Task: estimate the optB86b-vdW result for an antiparallel bilayer of CdI2-type ZnBr2 on SnS2 with AbC BaC stacking (registry given bottom first, anions in caps, strained to a shared lattice constant a) (remark: not checked against measurements).
Answer: E_v vs. top-surface vacuum level -6.837 eV and E_C − E_vac,top -5.331 eV